Computed values

[r2SCAN with independent particles and HSE06's gap, at 589 nm] K2Ag2US4 in C2/m: birefringence at 589 nm, if that lies below the direct gap = 0.254, refractive index at 589 nm, if that lies below the direct gap = 2.34